When Ti$_{2}$EuBaO$_{5}$ [I4mm] is calculated with DFT-PBEsol, the near-Fermi-level density of states (DOS, window half-width ≈ 0.4 eV) is 0.943 states/eV per atom, the spin polarization near E$_{F}$ is 62.98 %, the largest single-site spin moment (m$_{max}$) is 6.705 Bohr magnetons and the formation energy referenced to the P4/mmm phases of Ba$_{2}$Ti$_{2}$O$_{5}$ and Eu$_{2}$Ti$_{2}$O$_{5}$ is 15.65 meV atom⁻¹. When a free-standing 2D crystal of TaSSe [R3m] (2 layers) is calculated with DFT (LDA) (remark: doubtful), the E$_{vac}$ − E$_{F}$ is 6.04 eV. We ran DFT-PBEsol on Co$_{2}$Fe [C2/m] and found that its cell volume per atom is 10.8 A^3/atom. When Zr$_{4}$Te$_{3}$Se [Pm] is calculated with DFT-HSE06, the bulk modulus B$_{0}$ is 99 GPa.